Computed values

crystal  space group  system  theory  remark  result
Ru3PtAl4  Pmmm, no. 47  -  mBEEF  -  near-Fermi-level density of states (DOS, window half-width ≈ 0.4 eV) 0.489 states/eV per atom
CrRhNi2  F222, no. 22  neutral vacant nickel site (Va_Ni) (site 2 of 2), periodic cell with 32 atoms  r2SCAN  doubtful  near-Fermi-level density of states (DOS, window half-width ≈ 0.4 eV) 1.141 states/eV per atom; spin polarization ratio near the Fermi energy -1.27 %; cell spin magnetic moment 0.936 Bohr magnetons; maximum local spin moment 2.696 Bohr magnetons
Pd12In3Sb  P4/mmm, no. 123  -  r2SCAN  -  near-Fermi-level density of states (DOS, window half-width ≈ 0.4 eV) 0.593 states/eV per atom
WC-type TaN  -  -  OFR2  -  near-Fermi-level density of states (DOS, window half-width ≈ 0.4 eV) 0.047 states/eV per atom
Ti3Nb3Si4  Amm2, no. 38  hafnium incorporated on the titanium sublattice (Hf_Ti) (6-fold site), substituted fraction x = 1/9  HSE06  -  near-Fermi-level density of states (DOS, window half-width ≈ 0.4 eV) 0.258 states/eV per atom
Ca2AgZn4Ge3  P-4m2, no. 115  -  r2SCAN  -  near-Fermi-level density of states (DOS, window half-width ≈ 0.4 eV) 0.239 states/eV per atom
Y3PdAuAgIn3  P3, no. 143  neutral antisite yttrium on the indium sublattice (Y_In), periodic cell with 27 atoms  GAM  -  near-Fermi-level density of states (DOS, window half-width ≈ 0.4 eV) 0.611 states/eV per atom
Sc2ZrAl6  P6/mmm  -  r2SCAN  -  near-Fermi-level density of states (DOS, window half-width ≈ 0.4 eV) 0.344 states/eV per atom